Simulation summary

Crystal & System & Theory & Remark & Minority-minus-majority spin splitting of the valence band maximum (VBM) [eV] & Ec(minority spin) − Ec(majority spin) [eV] \\
\hline
Tl-doped InGaZnO₄ (R3m, 11.1% of Zn sites substituted, 1.4×10²¹ cm⁻³) & layered Ga/Zn ordering, periodically repeated neutral impurities, r2SCAN lattice of the pure host crystal, spin-orbit coupling not included & HSE06 on r²SCAN geometries & not checked against measurements; unreliable, as the coarse k-mesh may polarize the carriers falsely & 0.019 & 0.186 \\